Simulation summary

compound & symmetry & system & method & remark & result \\
\hline
clean Ru(0001) & - & ordered monolayer of the phosphonic acid C10H6F17O3P (R-PO(OH)2 → RPO3* + H2, R = 1H,1H,2H,2H-perfluorodecyl), 1-molecule cell, 2.27 molecules/nm² & rev-vdW-DF2 & this kind of calculation missed its lab check; such changes were mostly too negative & change in work function on coating 0.23 eV \\
amorphous InGaZnO_x (In/Ga/Zn molar ratio 2/1/2) & - & O atom (bonded to 3 In and 1 Zn; 2.73 Å from the defect) at interstitial H (charge -1; as H on metal; nearest metals In at 1.9 Å, In at 2.0 Å, Zn at 3.1 Å, Zn at 3.2 Å and In at 3.3 Å) & DFT (r2SCAN) & not checked against measurements; a learned potential made the glass; the structure isn't a minimum in HSE06; usually not the lowest form at this charge; without the cell's charged background, about 0.2 eV higher per unit of positive charge; with the core hole its sign may differ & initial-state O 1s binding-energy shift (relative to its element's mean in the defect-free film) -0.02 eV; initial-state O 1s binding-energy shift (relative to the same atom without the defect) -0.13 eV \\
amorphous In-Ga-O with In:Ga = 1:1 & - & In atom (bonded to 5 O and 1 H; to 6 O without the defect; 2.01 Å from the defect) at an O vacancy holding two H (charge +2; as one H on metal and a hydroxyl; the missing O was bonded to 1 In and 2 Ga; nearest metals Ga at 1.6 Å, In at 2.1 Å, Ga at 2.7 Å, Ga at 3.0 Å and In at 3.2 Å) & DFT (r2SCAN) & not checked against measurements; a learned potential made the glass; without the cell's charged background, about 0.2 eV higher per unit of positive charge; with the core hole its sign may differ & initial-state In 1s binding-energy shift (relative to its element's mean in the defect-free film) 0.34 eV; initial-state In 1s binding-energy shift (relative to the same atom without the defect) 0.43 eV \\
orthorhombic Si$_{2}$N$_{2}$O & Cmc2$_{1}$ & nitrogen–silicon divacancy (VN–VSi), charge +1, spin 1, about C1 symmetry, nucleus: O with 2 Si at 1.61 to 1.65 Å, 6.53 Å from the atom with the most spin & hybrid DFT (HSE06) & - & principal ¹⁷O hyperfine value (smallest in size) -6.11 MHz; principal ¹⁷O hyperfine value (middle in size) -6.14 MHz; principal ¹⁷O hyperfine value (largest in size) -10.8 MHz; core-polarization part of the isotropic ¹⁷O hyperfine coupling 1.03 MHz \\
Ti2AlC & P63/mmc & Ru migration by the vacancy mechanism, on Al's site, paired with a vacancy of Al & DFT (r2SCAN) & this method missed its lab check; a lower path may be missing & activation energy of diffusion at a fixed vacancy concentration 0.60 eV \\
tetragonal Pt$_{2}$LaB$_{2}$C & I4/mmm & structure optimized with r2SCAN & LAK + Boltzmann transport with a constant mean free path & the same calculation in r2SCAN missed its lab check & ordinary weak-field Hall coefficient at 295 K (negative if electron-like) (field along a) -1.86 ×10⁻¹⁰ m³/C; ordinary weak-field Hall coefficient at 295 K (negative if electron-like) (field along c) -3.08 ×10⁻¹⁰ m³/C; ordinary weak-field Hall coefficient at 295 K (negative if electron-like) (averaged over directions) -2.27 ×10⁻¹⁰ m³/C \\
Pd3Si & Pnma & r2SCAN structure, axes c < a < b & r2SCAN + SOC + Boltzmann transport with a constant relaxation time & the same calculation in r2SCAN missed its lab check on Hall coefficients for a constant mean free path & ordinary weak-field Hall coefficient at 295 K (negative if electron-like) (field along a) 13.0 ×10⁻¹⁰ m³/C; ordinary weak-field Hall coefficient at 295 K (negative if electron-like) (field along b) -11.9 ×10⁻¹⁰ m³/C; ordinary weak-field Hall coefficient at 295 K (negative if electron-like) (field along c) 8.33 ×10⁻¹⁰ m³/C; ordinary weak-field Hall coefficient at 295 K (negative if electron-like) (averaged over directions) 3.15 ×10⁻¹⁰ m³/C \\
amorphous InGaZnO_x (In/Ga/Zn molar ratio 1/3/6) & - & Ga atom (bonded to 4 O at 1.78 to 1.92 Å), quenched, defect-free, sample ID 2 & DFT (r2SCAN) & such values missed their lab check; a learned potential made the glass & quadrupole coupling C_Q of ⁷¹Ga -21.6 MHz; field-gradient asymmetry η 0.29 \\